First-principles data

rhombohedral IrCo2Ag [R-3m]
functional: DFT (PBEsol)
lowest zone-center optical phonon frequency (negative if imaginary): 40.62 cm⁻¹

trigonal Pt4SSe2Te5 [P3m1], v_Pt[0] (site 2 of 4), 36-atom host supercell
functional: mBEEF
remark: doubtful: the average over energy may be far from the value at the Fermi level itself, and can even change the other way
N(E) within ~0.4 eV of EF: 0.330 states/eV per atom